Computed values

Within DFT (r2SCAN), HfSi5C6 (R3, No. 146) is found to have a harmonic average of the effective mass of holes over crystal directions of 1.064 m_e. Within DFT (LDA), Tl2Cu6SeS3 (Cm) (remark: doubtful: the gap is so narrow that the bands may be inverted) is found to have a harmonic average of the effective mass of holes over crystal directions of 0.412 m_e.